cobalt nickel molybdenum oxide Co2NiMoO6 [R3] by HSE (remark: doubtful) -> calculated band-gap energy 1.1 eV
SnGeSSe3 [P3m1], +2.4% biaxial strain in the (0001) plane by r²SCAN+D3(BJ) -> volume per atom 24 Å^3/atom
C14H10Br4FeS9 [P-1], under 4 GPa pressure by PET-OMat-S+D3(BJ) (machine-learned potential) -> wavenumber of the lowest-lying optical phonon at the Brillouin zone centre (negative if imaginary) 22.68 cm-1
titanium zirconium ruthenium nitride Ti2ZrRuN4 [P-6m2], under 3 GPa pressure by optB88-vdW -> density of states within about 0.2 eV of the Fermi energy 0.680 states/eV per atom
Mg2GeS4 [P-3m1] by r²SCAN -> volume per atom 20 Å^3/atom
Mg5NiIn intermetallic [P4/mmm], under biaxial strain of -1.5% in the (001) plane by r²SCAN -> volume per atom 20 Å^3/atom
B8P6SbAs [Amm2] by GLLB-SC -> effective mass of electrons 0.31 m_e
gadolinium copper silicide GdCuSi [P4/nmm] by BEEF-vdW -> formation energy from the elements -0.6 eV per atom
FeMnPt3Ni intermetallic [P4mm], under 2 GPa pressure by MGGAC (remark: not the ground state) -> density of states within about 0.2 eV of the Fermi energy 0.732 states/eV per atom, spin polarization near E_F -62.01 %, maximum spin magnetic moment on a single atom 4.081 Bohr magnetons
BeZn2Se2Te [P3m1], under biaxial strain of +0.75% in the (10-10) plane by PET-OMAD-S+D3(BJ) (machine-learned potential) -> E_strain 0.924 meV per atom, mean in-plane normal stress in the tension-positive convention 0.896 GPa
CdGeCl4 [C2/m], at the lattice parameters of CdGeBr4 by rev-vdW-DF2 -> Hill-averaged shear modulus G_H 4.19 GPa, Hill-averaged Young's modulus 9.77 GPa, Voigt-Reuss-Hill Poisson ratio ν_VRH 0.167
Ti4O5 [I4/m], -2% biaxial strain in the (001) plane by SevenNet-0 (machine-learned potential) -> E_strain 7.807 meV per atom, mean in-plane normal stress in the tension-positive convention -6.203 GPa
scandium aluminum gallium phosphide ScAl6GaP8 [P3m1] by r²SCAN -> direction-averaged hole mass m_h (harmonic mean) 0.448 m_e
Zr2FeIr intermetallic [P4/mmm], ferromagnetic alignment by SCAN+rVV10 -> total magnetic moment per atom 0.3 μ_B/atom
ordered Mg3PdAl0.5Ga0.5 [Pmm2], +1% [010] uniaxial strain by r²SCAN -> a-axis length 4.509 Å, b-axis lattice constant 7.995 Å, unit-cell parameter c 5.314 Å, crystal density 3.947 g/cc, mean nearest-neighbour distance 2.605 Å, minimum first-shell coordination distance d_min of Ga 2.497 Å
C7H4NiO2S7 [C2/c], under 2 GPa pressure by r²SCAN+D3(BJ) -> a-axis length 11.37 Å, b-axis lattice constant 15.64 Å, unit-cell parameter c 7.875 Å, crystal density 2.377 g/cc, mean nearest-neighbour distance 1.441 Å, minimum first-shell coordination distance d_min of H 1.086 Å
Ga2Mg5Bi intermetallic [I4/mmm], under biaxial strain of +0.8% in the (001) plane by HSE -> density of states within about 0.2 eV of the Fermi energy 0.392 states/eV per atom
BaLa2Ir intermetallic [R-3m] by PET-OMat-S (machine-learned potential) (remark: without LO-TO splitting) -> ω_max(Γ) 133 cm-1
scandium iron antimonide ScFeSb [P6_3mc] by WC -> total magnetic moment per atom 0.5 μ_B/atom
AgCo4Ni3 intermetallic [P3m1], under biaxial strain of -2.25% in the (0001) plane by r²SCAN -> total magnetic moment per atom 1.1 μ_B/atom
C4H5N3O2 [P1], under 4 GPa pressure by HSE06+D3 -> calculated band-gap energy 2.9 eV
HfHgGa2 intermetallic [P4/mmm] by MACE-MPA-0 (machine-learned potential) -> formation energy from the elements -0.2 eV per atom
AlSBr [R3m] by DFT-LDA (remark: doubtful: it includes the strain energy of another functional's geometry) -> formation energy from the elements -1.3 eV per atom
Ta3MoN2 [P-3m1], P-3m1 order with 25% unlike pairs by HSE (remark: doubtful: it includes the strain energy of another functional's geometry) -> total-energy difference E − E(ordered P3m1) 1.087 meV per atom
Ga2Al4P3Sb3 [P-4m2] by HSE12s -> effective mass of electrons 0.19 m_e
Nb2ZrTaW4Si4 [Amm2] by HSE -> formation energy from the elements -0.4 eV per atom
zirconium ruthenium iron silicide ZrRuFeSi [F-43m] by PBEsol+DMFT -> largest long-lived d-shell local moment in the paramagnetic state 0.009 Bohr magnetons, max. instantaneous d moment 1.643 Bohr magnetons
NaBiSn2O6 [P4/mmm] by r²SCAN+rVV10 -> formation energy from the elements -1.7 eV per atom
Mn3Rh intermetallic [P-4m2], [001], [110] shear strain component = +3.6% by PBEsol+DMFT -> largest long-lived d-shell local moment in the paramagnetic state 1.774 Bohr magnetons, max. instantaneous d moment 2.654 Bohr magnetons, quasiparticle mass renormalisation 3.785
SrB2PtO6 [R-3] by GGA-PBEsol -> volume per atom 11 Å^3/atom
FeZn2InN [P4/mmm] by HSE (remark: not the ground state; doubtful; without LO-TO splitting) -> ω_max(Γ) 590 cm-1
ScPt6Cd intermetallic [P4/mmm] by SCAN+rVV10 -> volume per atom 15 Å^3/atom